| Formula | Case | Theory | Remark | Solute segregation energy, referenced to a substitutional site in bulk Ru (negative values favour segregation) [eV] |
|---|---|---|---|---|
| Zn at the Σ7 (0001) twist grain boundary in hcp Ru | replacing the most tightly squeezed ruthenium atom, one solute atom for every 1.33 nm² | DFT (r2SCAN) | this method missed its lab check | -0.21 |